perovskite VKF3 (Pm-3m, cubic); r2SCAN+U; density 3.45 g/cm³; energy above competing phases -30 meV/atom
intermetallic CsAg (Pm-3m, cubic); GGA-PBE; volume 46.5 Å³/atom
KRb2BF6 (Fm-3m, cubic); r²SCAN; calculated band gap 7.53 eV
intermetallic LaRhZn2 (Pnma, orthorhombic); r²SCAN; net magnetic moment 0.00 μB/atom
intermetallic Cs2Cd2In (I4/mmm, tetragonal); r²SCAN; density 4.92 g/cm³; cohesive energy 1.32 eV/atom; states at Fermi level 0.64 per eV per atom
C-type Pr2O3; r²SCAN; density 6.16 g/cm³; energy above competing phases -447 meV/atom; vs experiment: density = 6.32 g/cm³ (cubic, theoretical density)
U4BeSi3 (uranium beryllium silicide) (Pmmn, orthorhombic); r²SCAN; volume 17.8 Å³/atom
KFe7O11 (potassium iron oxide) (R-3m, rhombohedral); r2SCAN+U; density 4.68 g/cm³; energy above competing phases 15 meV/atom
Na2CdSe2 (sodium cadmium selenide) (I-42d, tetragonal); the learned potential PET-MAD, at its own relaxed structure and not DFT's; volume by a learned potential 26.00 Å³ per atom; formation energy by a learned potential -1.068 eV per atom; energy above rivals by a learned potential 30 meV per atom
pyrite-type RuS2 (Pa-3); GGA-PBE; density 6.09 g/cm³; energy above competing phases -314 meV/atom; cohesive energy 4.86 eV/atom; vs experiment: density = 6.14 g/cm³ (C2 type), cohesive energy = 4.88 eV per atom
intermetallic Ti7Ru9Sn4 (I-4, tetragonal); r²SCAN; net magnetic moment 0.00 μB/atom
LuRuIrSn (F-43m); r²SCAN; volume 17.2 Å³/atom